DFT results

Ir2In5 (C2/c)
functional: GGA-PBEsol
ΔHf: -0.16 eV/atom

Sc3Hf3MnBi2 (P-62m), neutral Bi vacancy, 27-atom cell
functional: HISS
mean density of states in a window of roughly ±0.4 eV centred on EF: 0.456 states/eV per atom
spin polarization P close to the Fermi level: 36.08 %
total spin magnetic moment of the cell: 8.237 μB
largest on-site spin moment: 3.484 μB

AlB2-type magnesium diboride
functional: GGA-PBEsol
mean density of states in a window of roughly ±0.2 eV centred on EF: 0.233 states/eV per atom
mean Fermi velocity ⟨vF⟩: 8.424 10⁵ m/s

AsP (C2/m), sheet, 5-layer
functional: rVV10
mean density of states in a window of roughly ±0.2 eV centred on EF: 0.111 states/eV per atom

LiSnBr3 (Cmc21), sheet, 2-layer
functional: DFT-LDA
CBM effective mass: 0.48 mₑ

Zr4VC2N3 (Imm2), neutral vacant Zr site (site 3 of 4), 30-atom host supercell
functional: vdW-DF2
mean density of states in a window of roughly ±0.4 eV centred on EF: 0.335 states/eV per atom

Cs2TaBr2Cl2I2 (Fmmm)
functional: HSE12s
remark: doubtful: a missing or small moment may come from starting with too little spin, or none
theoretical energy gap: 0.00 eV

SrMg2Ag2Sn2 (R-3m), (10-10) surface, 4.1 Å film
functional: GGA-PBEsol
vacuum work function: 3.61 eV

Ir2SnPb7 (Cm)
functional: r²SCAN
ΔHf: -0.02 eV/atom

diindium trisulfide (In2S3) (R-3c), Bi-for-In substitution, 1/16 substitution
functional: DFT-LDA
theoretical largest energy gap near the Fermi level: 0.536 eV
theoretical ε(lowest unoccupied) − ε(highest occupied): 0.536 eV
measured: undoped In2S3 (I41/amd): band gap 2.1 eV

Li2HCl (R-3m), (11-20)-oriented surface, 8.3 Å slab
functional: r²SCAN+D3(BJ)
ionization energy: 5.50 eV

Sr5Ca2 (C2/m), neutral vacant Sr site (site 3 of 3), 28-atom host supercell
functional: GGA-PBEsol
mean density of states in a window of roughly ±0.4 eV centred on EF: 1.344 states/eV per atom

soluble anhydrite (anhydrous calcium sulfate) (P6422), vanadium-for-S substitution, 1/6 substitution
functional: GGA-PBEsol
theoretical largest energy gap near the Fermi level: 3.936 eV
theoretical ε(lowest unoccupied) − ε(highest occupied): 0.017 eV

HfZrTiS6, Cl-for-S substitution (next to 2 Hf and 1 Zr) in a sheet, 3.33% Cl doping
functional: HSE
theoretical ε(lowest unoccupied) − ε(highest occupied): 1.145 eV
total spin magnetic moment of the cell: 1 μB
largest on-site spin moment: 0.725 μB

Sr3RhIn3Sn2 (P-62m), (10-10) surface, 6.7 Å film
functional: HSE
vacuum work function: 3.49 eV

Ir2Si (Pnma)
functional: r²SCAN+rVV10
mean density of states in a window of roughly ±0.4 eV centred on EF: 0.447 states/eV per atom